crystal	space group	theory	result
YCu6Au6	Immm	r2SCAN	number of electrons in occupied 4d states per Y atom 2.1; occupied Y 4d band center relative to the Fermi level -3.55 eV; number of electrons in occupied 3d states per Cu atom 9.8; occupied Cu 3d band center relative to the Fermi level -2.73 eV; number of electrons in occupied 5d states per Au atom 9.7; occupied Au 5d band center relative to the Fermi level -4.79 eV
CuLi4TeO6	No. 5	r2SCAN+U	Te–O nearest-neighbor distance 1.91 Å; Cu–O nearest-neighbor distance 1.99 Å; Li–O nearest-neighbor distance 2.03 Å
Ni2Zn	Pnma	r2SCAN	ω_p 3.99 eV; square root of the mean-square Fermi velocity 3.64 ×10⁵ m/s; figure of merit ρ_0λ 13.0 ×10⁻¹⁶ Ω m²; lowest plasma frequency ω_p 3.53 eV; maximum plasma frequency 4.35 eV; ρ_0λ along the best axis 12.0 ×10⁻¹⁶ Ω m²
In2Pt2Ba	No. 129	r2SCAN	N(E_F) with SOC 0.54 per eV per atom